DFT results

tetragonal lithium orthomolybdate in I4̄2d by hybrid DFT (HSE06) → calculated electronic band gap 5.69 eV
YbCd2Sb2 in P-3m1 by DFT (r2SCAN) → magnetization M 0.00 Bohr magnetons per atom